Q: What does r²SCAN+rVV10 give for a free-standing (101) slab of polar orthorhombic (Pca21) ZrO₂ with 6 cation layers (polar axis c, with 3 H2O taken up on each face and 1 × (H⁺ taken off on the positive face and H⁺ added on the negative face) per 37 Å² cell) (remark: not checked against measurements; sensitive to the arrangement of H)?
A: The vacuum level difference between the polar faces (positive minus negative) is 1.24 eV and the ionisation energy minus that of the adsorbate-free film (taken from the bulk valence band edge, mean of both sides) is -0.48 eV.

Task: estimate the RPBE result for B20 PdAl (remark: not checked against measurements).
Answer: electron-phonon coupling strength λ 0.217, transport electron-phonon coupling constant λtr 0.220 and logarithmic mean phonon energy, ω_log 19.6 meV

Task: estimate the transition-state theory on rev-vdW-DF2//r²SCAN+rVV10 result for the reaction N-AlEt2* + NH3 + NH3 → N-AlEt(NH2)* + C2H6 + NH3 (co-reactant's ligand exchange; following N-H* + AlEt3 → N-AlEt2* + C2H6; the grafted Al is bonded to one N and one NH2 of the surface) on AlN(10-10), with one NH2 on each top Al and one H on each top N (0.93 nm² cell) (remark: r2SCAN+rVV10 missed its lab check on barriers; a higher saddle may lie on the way; a lower path may exist).
Answer: lg(k/s⁻¹), adsorbed state → TS, at 100 °C -10.9, lg(k/s⁻¹), adsorbed state → TS, at 200 °C -6.4, lg(k/s⁻¹), adsorbed state → TS, at 300 °C -3.5 and lg(k/s⁻¹), adsorbed state → TS, at 400 °C -1.4

Q: What does ωB97X-D3(BJ) give for the transition state of the gas-phase oxidative addition Pt(acac)2 + HCl → PtH(acac)2Cl (singlet path; acac: acetylacetonate)?
A: The length of the Cl-H bond being cleaved is 4.74 Å, the Mayer bond order of the breaking Cl–H bond is 0.00, the forming Pt–Cl bond length is 4.43 Å, the Mayer bond order of the developing platinum–chlorine bond is 0.07, the forming Pt–H bond length is 1.50 Å and the Mayer bond order of the developing platinum–hydrogen bond is 0.95.

Task: estimate the RPBE//rev-vdW-DF2 result for cleavage of bromine from surface-bound SiHBr₂, with SiHBr and Br both staying adsorbed, on tetragonal MoSi₂(112) terminated by silicon (remark: not checked against measurements).
Answer: reaction energy with each species adsorbed separately -0.34 eV

Q: What does r²SCAN+rVV10 give for a full inhibitor layer of acetic acid (bound by AcOH + OH* → C2H3O2* + H2O) on amorphous MoO3 with 4.1 OH per nm² (a model of molybdenum's native oxide) (1.46 nm² cell, 4.1 molecules per nm²) (remark: one patch of a glass that a learned potential made; the full layer is unfavourable at 200 °C and 100 Pa)?
A: The HOMO level of the slab relative to vacuum is -6.74 eV and the E_CBM − E_vac of the slab is -4.22 eV.

Task: estimate the rev-vdW-DF2 result for SiHN(C(CH₃)(NCH₃))(CH₃) adsorbed on the mixed Co/Si-terminated CoSi(100) surface.
Answer: nearest surface Co distance from adsorbate N 1.96 Å, nearest surface Si distance from adsorbate N 1.99 Å, nearest surface Co distance from adsorbate Si 2.15 Å, nearest-neighbour distance from adsorbate Si to surface Si 2.50 Å, length of the longest C-N bond within the adsorbed species 1.48 Å and d(C–C) in the adsorbate 1.50 Å

Task: estimate the r²SCAN result for a Zn atom (neighbours O at 1.90, 1.93, 1.99 and 2.00 Å; nearest metal Zn at 2.74 Å; 4.1 Å from the defect) at an O vacancy holding one H (charge 0; as H on metal; the missing O was bonded to 1 Ga and 3 Zn; nearest metals Ga at 1.7 Å, Zn at 2.0 Å, Zn at 2.0 Å, Zn at 2.2 Å and Zn at 3.1 Å) in amorphous Ga-Zn oxide (Ga:Zn = 1:5) (remark: a learned potential made the glass; this form is never the stable one in HSE06).
Answer: s-orbital spin population in the atom's PAW sphere 0.003 electrons, p contribution to the atom's net spin in its projector augmented-wave (PAW) sphere 0.003 electrons and l = 2 spin population in the atom's PAW augmentation sphere 0.002 electrons

Q: What does transition-state theory on r²SCAN+rVV10 give for tetrakis(ethylmethylamido)hafnium adsorbed on a full inhibitor layer of butylphosphonic acid (bound by BuPO3H2 + OH* → PC4H10O3* + H2O; 3.4 per nm²), less one molecule per cell, on amorphous SiO2 with 4.1 OH per nm² (1.45 nm² cell, gas at 10 Pa) (remark: not checked against measurements; one patch of a glass that a learned potential made; the slab has a lower form; with estimated vibrations)?
A: The lg θeq for molecular adsorption at 250 °C, with no reactions considered is -6.3.

Q: What does r²SCAN+rVV10 give for (Y,Ti):HfO₂, tetragonal P42/nmc, 6.25% Y plus 3.12% Ti cation-site substitution with compensating vacancies on 1.56% of O sites (stress-free, one quasi-random Hf29Y2TiO63 cell)?
A: The average Bader charge per Y atom is 2.26 e, the average Bader charge per Hf atom is 2.74 e, the average Bader charge per Ti atom is 2.32 e and the average Bader charge per O atom is -1.37 e.

Task: estimate the r²SCAN result for Si-site P adjacent to Si-site P in β-Si₃N₄ (charge -2, C1 symmetry, local vibrational mode: the highest of 4 found about its light atoms, mainly a stretch of N-P) (remark: further local modes may be missing).
Answer: fractional contribution to the kinetic energy of the mode from one nitrogen atom located 1.53 Å from the defect phosphorus 0.75, fractional contribution of the defect's phosphorus atom to the kinetic energy of the mode 0.17 and kinetic energy fraction of the mode localized on a Si atom near the defect 0.03

Task: estimate the r²SCAN-D4//ωB97X-D3(BJ) result for H atom loss from gaseous InHFCl to form InFCl (remark: not checked against measurements).
Answer: bond dissociation energy D_0 2.75 eV